Calculated properties

Task: estimate the r2SCAN+D3(BJ)+SOC result for La substituting for Sr in orthorhombic Sr2AuZn4Ge3 (C222, #21) (sublattice concentration 1/6).
Answer: near-Fermi-level density of states (DOS, window half-width ≈ 0.4 eV) 0.289 states/eV per atom

Task: estimate the r2SCAN meta-GGA result for the neutral O interstitial in tetragonal Nb2Pd9Zn (P4/mmm, #123) (24-site supercell) (remark: doubtful: the average over energy may be far from the value at the Fermi level itself, and can even change the other way).
Answer: near-Fermi-level density of states (DOS, window half-width ≈ 0.4 eV) 0.355 states/eV per atom

Q: What does DFT (PBEsol) give for Li substituting for Mg in rhombohedral MgSc2Au4Al (R-3m, #166) (sublattice concentration 1/4)?
A: The near-Fermi-level density of states (DOS, window half-width ≈ 0.4 eV) is 0.455 states/eV per atom.

Q: What does OFR2 give for Ti substituting for Nb in NbNi2 (Fd-3m) (1 in 8)?
A: The near-Fermi-level density of states (DOS, window half-width ≈ 0.4 eV) is 1.189 states/eV per atom and the spin polarization P close to the Fermi level is 8.72 %.

Task: estimate the mBEEF result for the (0001) surface plane of hexagonal CrRh3 (P6_3/mmc, #194) (4.2 Å slab) (remark: doubtful: it includes the strain energy of another functional's geometry).
Answer: surface energy 1.94 J/m²

Q: What does r2SCAN+rVV10 give for Cd substituting for Ag in tetragonal Hf4CoAg (P4/mmm, #123) (sublattice concentration 1/4)?
A: The near-Fermi-level density of states (DOS, window half-width ≈ 0.4 eV) is 0.599 states/eV per atom, the spin polarization P close to the Fermi level is -4.48 %, the total spin moment ms of the cell is 3.787 Bohr magnetons and the largest atomic spin magnetic moment is 1.382 Bohr magnetons.

Task: estimate the PET-OMAD-S+D3(BJ) (machine-learned potential) result for AlPSe3 (R3).
Answer: softest optical mode frequency at q = 0 (negative if unstable) 83.85 1/cm

Task: estimate the r2SCAN+D3(BJ) result for a freestanding sheet of triclinic C3NH5Br (P-1, #2) (layer number N = 1).
Answer: E_vac − E_VBM 7.09 eV

Q: What does HSE06 hybrid DFT give for tetragonal Sc2NiAl4Ge2 (I4/mmm, #139) (remark: doubtful: it includes the strain energy of another functional's geometry)?
A: The formation enthalpy is -0.64 eV per atom.

Q: What does r2SCAN meta-GGA give for rhombohedral Ca3LaY3Te8 (R-3m, #166)?
A: The lattice parameter a is 8.823 Å and the c-axis lattice parameter is 21.92 Å.

Task: estimate the HSE06 hybrid DFT result for a neutral Al vacancy (site 3 of 3) in In2Al5Sb7 (I-4m2) (28-atom cell).
Answer: calculated largest gap near EF 0.752 eV and calculated electronic gap between occupied and empty levels 0.000 eV

Task: estimate the HSE06 hybrid DFT result for hexagonal YRh2Sn (P6_3/mmc, #194).
Answer: near-Fermi-level density of states (DOS, window half-width ≈ 0.2 eV) 0.508 states/eV per atom